First-principles data

AuIr3 (Cmmm) / r²SCAN / density of states within about 0.2 eV of the Fermi energy 1.376 states/eV per atom / average electron speed at the Fermi level 3.610 10⁵ m/s / unscreened plasma energy averaged over polarisation directions 7.027 eV / orientationally averaged ρλ figure of merit 5.012 10⁻¹⁶ Ω m²
RhRbS2 (R3m) / PET-MAD-S 1.6+D3(BJ) (machine-learned potential) / lowest optical-branch frequency at the BZ center (negative for an imaginary mode) 86.30 1/cm
InBPAs (P3m1) / r²SCAN / D_calc 4.950 g/cm^3 / average distance from each atom to its closest neighbor 2.157 Å / lattice constant a 3.743 Å / cell length c 6.400 Å / ⟨d_NN⟩ (B site, 4-fold coordination) 2.186 Å
Pd7Y (Fm-3m) / HSE12 / computed band-gap energy 0.00 eV
Cu3Ba (R-3m) / HSEsol / density of states within about 0.2 eV of the Fermi energy 0.333 states/eV per atom
Zn3BeSe4 (I-42m) / PBEsol / lowest optical-branch frequency at the BZ center (negative for an imaginary mode) 75.82 1/cm
GaIn2As3 (Imm2) / vdW-DF3-opt2 / heat of formation -0.24 eV per atom
ordered Sc0.5Al0.5N (I41/amd), -0.75% biaxial strain in the (001) plane / PET-OMAD-S (machine-learned potential) / V/N 9.8 Å^3/atom